At the RPBE//r2SCAN+rVV10 level, the etch step (*Ge)(*Si)SiF2 + HF(g) → (*Si)SiF3 + *GeH (HF breaking the Si-Ge back bond; once the site has reacted with 1 HF) on Si0.5Ge0.5(100)-(2×1), with one H on each dimer atom (at a site where one Si atom starts bonded to F at 1.60, F at 1.60, Si at 2.35, Ge at 2.38 Å, 1.22 nm² cell) (remark: r2SCAN+rVV10 missed its lab check on barriers; one random arrangement of the alloy) shows an activation energy from the adsorbed state of 1.43 eV, a TS energy relative to separated reactants of 1.52 eV, an activation energy of the reverse reaction of 2.05 eV and an E<sub>a</sub>,overall (largest rise from any state to a later one) of 1.52 eV.

At the r²SCAN level, polar orthorhombic (Pca21) ZrO2 with N on 1.56% of the anion sites and F on 1.56% of the anion sites (stress-free, Zr32O62NF cell, single domain, axis 1 the long one and 3 along the polarization as counted from fluorite) (remark: not checked against measurements) shows a C44 of 85 GPa, a C55 of 83 GPa and a C66 of 119 GPa.

At the LDA on r2SCAN+rVV10 geometries level, a slab model of the antipolar orthorhombic Pbca ZrO<sub>2</sub> (211) surface (free-standing, 5 cation layers) (indexed on a 10.1 × 5.3 × 5.1 Å cell, at +1.5% biaxial strain, bare) (remark: not checked against measurements) shows a surface energy (mean of both faces, relative to the equally strained crystal) of 1.49 J/m2, an E<sub>rel</sub> (ref. bulk m-phase, P21/c, at zero strain) of 502.1 meV per cation, a relative energy of the identically strained bulk counterpart (unstrained monoclinic P21/c bulk taken as zero) of 66.0 meV per cation and a magnitude of the vacuum-level step across the film of 0.00 eV.

At the r²SCAN level, the V<sub>O</sub>-V<sub>O</sub> complex in bixbyite indium oxide (charge +2) (remark: such values missed their lab check) shows an initial-state O 1s BE shift vs. pristine bulk (one atom, 3.1 Å from defect center) of 0.46 eV, an O 1s core-electron binding energy shift ΔCEBE referenced to defect-free bulk (initial-state model, mean of 2 atoms at a distance of 3.2 Å from the defect centre) of 0.86 eV, an O 1s core-electron binding energy shift ΔCEBE referenced to defect-free bulk (initial-state model, mean of 2 atoms at a distance of 3.3 Å from the defect centre) of 1.10 eV, an O 1s core-electron binding energy shift ΔCEBE referenced to defect-free bulk (initial-state model, mean of 2 atoms at a distance of 3.9 Å from the defect centre) of 1.01 eV and an O 1s core-electron binding energy shift ΔCEBE referenced to defect-free bulk (initial-state model, mean of 2 atoms at a distance of 4.0 Å from the defect centre) of 0.96 eV.

At the r2SCAN+rVV10//rev-vdW-DF2 level, the reaction NH3* + F* → NH2* + HF* on Si-terminated TaSi2(10-12) (remark: not checked against measurements) shows a reaction energy with each species adsorbed separately of 0.65 eV.

According to HSE06 on r2SCAN geometries, an O atom (bonded to 2 In and 1 Ga; 3.42 Å from the defect) at an O vacancy holding one H (charge +1; as H on metal; the missing O was bonded to 1 In, 1 Ga and 1 Zn; nearest metals Zn at 1.8 Å, Ga at 2.2 Å, In at 2.2 Å, Ga at 3.2 Å and Zn at 3.7 Å) in a-InGaZnO<sub>4</sub> (low density, 4.75 g/cc) (remark: such values missed their lab check; a learned potential made the glass) has a NQCC C_Q for ¹⁷O of 5.79 MHz.

At the LC-ωPBE-D3(BJ)/SMD//B3LYP-D4 level, the H2NCH2CH2NH2-assisted aqueous reaction Si(OH)<sub>3</sub>-N(SiH<sub>3</sub>)<sub>2</sub> + H2O (Si–N cleavage, silicon nitride cluster model) (3 further explicit waters, etchant at 1 mol/L, associative path) (remark: this method missed its lab check; in ωB97M-V/SMD it lies below a neighboring minimum, so is no barrier from that side) shows a G<sub>rel</sub> of the 3rd TS (Si–N bond scission with H transfer, T = 25 °C, zero at isolated reactants) of 50.7 kJ/mol.

According to PBEsol ΔSCF on r2SCAN geometries, the F<sub>O</sub>-C<sub>O</sub> complex in HfZrO<sub>4</sub> (HZO) (No. 7) (polar orthorhombic phase, Hf and Zr in alternate (001) planes, charge +1, on the O site with 2 Zr at 2.04 to 2.16 Å and 1 Hf at 2.13 Å and the O site with 2 Hf at 2.04 to 2.13 Å and 1 Zr at 2.17 Å, atom: C with 1 O at 1.60 Å, 2 Zr at 2.15 to 2.17 Å and 2 Hf at 2.28 to 2.77 Å, part of the defect) (remark: such values missed their lab check) has a C 1s XPS chemical shift vs. C on the O site (q = -2) of 2.59 eV.

At the ωB97M-V//ωB97X-D3(BJ) level, the gas-phase dissociation TaF4(NH2)⁻ → TaF4 + NH2⁻ (remark: not checked against measurements) shows an E<sub>diss</sub> at 0 K of 4.34 eV.

At the PBEsol level, layered hexagonal (held flat) Zn0.67Mg0.33O with Ge on 2.08% of the cation sites and compensating vacancies on 2.08% of the cation sites (stress-free, one quasi-random Zn30Mg16GeO48 cell) (remark: not checked against measurements) shows an a lattice parameter of 3.444 Å and a lattice parameter c of 4.355 Å.

At the r²SCAN level, an O atom (bonded to 1 In, 1 Ga and 1 Zn; 1.85 Å from the defect) at interstitial H (charge -1; as a hydroxyl; nearest metals Zn at 2.5 Å, In at 2.7 Å, Ga at 2.8 Å, In at 2.8 Å and In at 3.0 Å) in a-InGaZnO (In:Ga:Zn = 1:3:2) (remark: not checked against measurements; a learned potential made the glass; metals trap two of the electrons, and in HSE06 such forms are almost never as stable as charge +1; includes a lasting rearrangement of the glass; without the cell's charged background, about 0.2 eV higher per unit of positive charge; with the core hole its sign may differ) shows a ΔE<sub>B</sub>(O 1s, initial state) with respect to the pristine-film O average of -0.03 eV and an initial-state chemical shift of the O 1s XPS binding energy from the same atom's defect-free value of 0.23 eV.

According to rev-vdW-DF2, ring opening of adsorbed cyclo[C(CC)CCC(CH<sub>3</sub>)(O)CHCH] to CH<sub>3</sub>C(O)CHCHC(CC)CC* on Ru(10-11) (remark: this method missed its lab check) has an activation energy from the adsorbed reactant of 0.82 eV.

At the rev-vdW-DF2 level, the reaction IrCl* → Ir* + Cl* on Ir(111) precovered with 7.8 CO per nm² (1.03 nm² cell) (remark: this method puts whole depositions too far uphill; the layer rearranges into a higher form than its reference, and a lower one may exist) shows a reaction energy with each species adsorbed separately of 0.74 eV.

According to RPBE//rev-vdW-DF2, the reaction cyclo[CH2CH2CH2CH2CHCH]* → cyclo[CH2CH2CH2CHCHCH]* + H* on Al-terminated γ-TiAl(110) (remark: not checked against measurements) has a reaction energy with each species adsorbed separately of 0.18 eV.

At the PBEsol on r2SCAN geometries level, Ru_i in amorphous Ta<sub>3</sub>N<sub>5</sub> (Fermi level at mid-gap) (remark: not checked against measurements; a learned potential made the glass) shows an energetically favoured charge state of 2 e.

At the rev-vdW-DF2 level, the band of the antisymmetric C-H stretch of CH3 bonded to Si (4 modes per cell) at the reacting site after the step O-H* + SiMe3Cl → O-SiMe2Cl* + CH4 on amorphous SiO2 with 4.1 OH per nm² (1.5 nm² cell) (remark: not checked against measurements; one small patch, and a learned potential made the glass; the product may have lower forms) shows an out-of-plane IR intensity per cell of 2.1 km/mol.

According to RPBE ΔSCF on r2SCAN+rVV10 geometries, a Cl atom (bonded to 3 W of the surface) of the adsorbed product of the step HfCl4 → HfCl3* + Cl* on adsorbate-free W (110) facet (coverage 0.88 per nm²) (remark: its lab check passed, but had no case like this; the product may have lower forms) has a Cl 2p3/2 BE (vs. E<sub>F</sub>, one-point calibration to experiment) of 199.65 eV.

At the transition-state theory on r2SCAN+rVV10 level, the reaction O-H* + TiCl4 → O-TiCl3* + HCl on a-Al<sub>2</sub>O<sub>3</sub> (7.2 OH/nm²) (1.11 nm² cell, gas at 10 Pa) (remark: this method missed its lab check on sticking probabilities; one patch of a glass that a learned potential made; other bonds change too; the slab has a lower form; with estimated vibrations) shows a log10(net TOF / s⁻¹) at 150 °C, without competing reactions of 4.3, a log10(net TOF / s⁻¹) at 250 °C, without competing reactions of 4.2, a log10(net TOF / s⁻¹) at 350 °C, without competing reactions of 4.2 and a log10(net TOF / s⁻¹) at 450 °C, without competing reactions of 4.1.

According to ωB97M-V//ωB97X-D3(BJ), the SbClBr + Br⁺ + 2e⁻ channel in the electron ionization of gas-phase SbClBr<sub>2</sub> (remark: not checked against measurements) has a thermochemical threshold at 0 K of 14.37 eV.

According to harmonic transition-state theory on RPBE//rev-vdW-DF2, the reaction HCN* → CH* + N* on Co/Si-terminated CoSi(100) has a log10 of the forward rate coefficient in s⁻¹ at 200 °C of -4.1, a log10 of the forward rate coefficient in s⁻¹ at 300 °C of -1.2, a log10 of the forward rate coefficient in s⁻¹ at 400 °C of 0.8, a log10 k<sub>b</sub> (s⁻¹ per site, unit coverages) at 300 °C of 2.3 and a log10 of the probability of reaction per surface impingement from the gas at 300 °C of -12.3.

At the HSE06 level, interstitial Ar in zinc-blende InP (F-43m) (remark: a lower state may be missing; this method missed its lab check) shows an only stable charge state of 0.00 e.

According to r2SCAN+rVV10, trisilylamine adsorbed on Si(111), with one H on each top Si atom (coverage 0.87 per nm², intact) has an energy cost of deforming the surface to its adsorbed geometry of 0.00 eV, an adsorbate distortion energy of 0.00 eV, an interaction term of the adsorption energy, with adsorbate and surface in their deformed geometries of -0.32 eV and a nonlocal correlation contribution to the adsorption energy (dispersion) of -0.27 eV.

According to r²SCAN, an In atom (bonded to 6 O; 2.12 Å from the defect) at an O vacancy (charge +2; the missing O was bonded to 1 In and 2 Ga; nearest metals Ga at 2.1 Å, In at 2.1 Å, Ga at 2.2 Å, Ga at 2.6 Å and Ga at 3.4 Å) in amorphous In-Ga-O with In:Ga = 1:2 (remark: such values missed their lab check, which had only other elements; a learned potential made the glass; includes a lasting rearrangement of the glass) has a ¹¹⁵In quadrupolar coupling constant C_Q of -109 MHz and a quadrupolar asymmetry of 0.55.

At the ωB97M-V without VV10//ωB97X-D3(BJ) level, gaseous LaI2(OH) (name: hydroxodiiodolanthanum) shows a dipole moment of 3.76 D.